First-principles data

Crystal & Method & Remark & Thermochemical threshold energy at 0 K [eV] \\
\hline
dissociative electron ionisation of an isolated LuBr3 molecule giving neutral LuBr2, Br⁺ and 2 outgoing electrons & ωB97M-V//ωB97X-D3(BJ) & not checked against measurements & 16.22 \\
dissociative electron ionisation of an isolated SiCl3(NCO) molecule giving neutral SiCl2(NCO), Cl⁺ and 2 outgoing electrons & r²SCAN-D4//ωB97X-D3(BJ) & not checked against measurements & 17.64 \\
electron ionization of gaseous Cr(PF3)2 with neutral loss of Cr(PF3) to leave PF3⁺ and 2 free electrons & PBE0-D3(BJ)//ωB97X-D3(BJ) & not checked against measurements & 11.51 \\
the gas-phase dissociative ionization e⁻ + B(OH2) → B⁺ + H2O + 2 e⁻ & r²SCAN-D4//ωB97X-D3(BJ) & not checked against measurements; the neutral has a lower form & 9.14 \\
gas-phase electron-impact dissociative ionization e + ZnCl(OSiH3) → Zn(OSiH3)⁺ + Cl + 2e & CCSD(T)//ωB97X-D3(BJ) & not checked against measurements & 13.21 \\
the gas-phase dissociative electron attachment e⁻ + SnO(OH)2 → Sn(OH)2 + O⁻ & ωB97M-V//ωB97X-D3(BJ) & not checked against measurements & 0.83 \\
dissociative electron ionisation of an isolated ClNO2 molecule giving neutral ClNO, O⁺ and 2 outgoing electrons & PBE0-D3(BJ)//ωB97X-D3(BJ) & not checked against measurements & 17.03 \\
the gas-phase ion-pair formation e⁻ + MoH(CO)4 → MoH(CO)3⁻ + CO⁺ + e⁻ & ωB97M-V//ωB97X-D3(BJ) & not checked against measurements; unsure, as CCSD(T) disagrees & 12.84 \\
gas-phase dissociative electron attachment e⁻ + AlEt3 → AlEt2 + C2H5⁻ & B2GP-PLYP-D3(BJ)//ωB97X-D3(BJ) & not checked against measurements & 3.54 \\
the gas-phase ion-pair formation e⁻ + GeCl3(NH2) → GeCl2(NH2)⁺ + Cl⁻ + e⁻ & B2GP-PLYP-D3(BJ)//ωB97X-D3(BJ) & not checked against measurements & 7.97 \\
BH2 + H⁻ channel of DEA to gaseous BH3 & ωB97M-V//ωB97X-D3(BJ) & not checked against measurements & 3.76 \\
gas-phase dissociative ionization e⁻ + Ti(NHMe)4 → Ti(NHMe)3⁺ + NHMe + 2 e⁻ & PBE0-D3(BJ)//ωB97X-D3(BJ) & not checked against measurements & 9.16 \\
gas-phase dissociative ionization e⁻ + GaH(NEtMe) → Ga(NEtMe) + H⁺ + 2 e⁻ & CCSD(T)//ωB97X-D3(BJ) & not checked against measurements & 14.89 \\
the gas-phase dissociative ionization e⁻ + MoCl2 → MoCl + Cl⁺ + 2 e⁻ & ωB97M-V//ωB97X-D3(BJ) & not checked against measurements & 16.93 \\
the gas-phase dissociative electron attachment e⁻ + W(NtBu)2 → W(NtBu)⁻ + NtBu & ωB97M-V//ωB97X-D3(BJ) & not checked against measurements; spin-contaminated & 4.62 \\
the gas-phase dissociative ionization e⁻ + GeHF2 → GeF2⁺ + H + 2 e⁻ & r²SCAN-D4//ωB97X-D3(BJ) & not checked against measurements & 12.52 \\